Compound; Space group; Case; measured; Method; Remark; Calculated energy gap [eV]
BaIrGe; No. 129; -; -; HISS+SOC; -; 0.00
ordered Cs0.5Rb0.5CO; No. 63; -; -; r²SCAN; -; 2.85
Nb2CuC; P63/mmc; (11-20) surface, 7.8 Å film; -; r2SCAN+SOC; -; 0.00
ordered InP0.5As0.5(100); No. 31; 10.6 Å thin film; -; HISS; -; 1.79
Sc3RuCoAl2Ga2; No. 6; -; -; LDA; -; 0.00
Ti2Ni; -; (101) film, about 14 Å thick ({310} on the underlying cubic axes), with Sc for the outermost Ti; -; HSE06; -; 0.00
InMnI3; C2/m; (001) surface, 10.6 Å film; -; HSE12; not the ground state; 3.64
W2Co3Ni3(10-10); No. 155; 3.9 Å thin film; -; WC; -; 0.00
CaLa4Ag5(110); No. 123; 7.8 Å thin film; -; HISS; -; 0.00
RhSn2(101); No. 140; 4.2 Å thin film; bulk RhSn2 (C16, I4/mcm): band gap 0 eV (a metal, no gap); HSE06; -; 0.00
ZrSn2S6; No. 162; sheet, layer number N = 1; -; HISS+SOC; -; 2.27
Co2GaAl; Fm-3m; (110) surface, 10.0 Å film; -; LDA; -; 0.00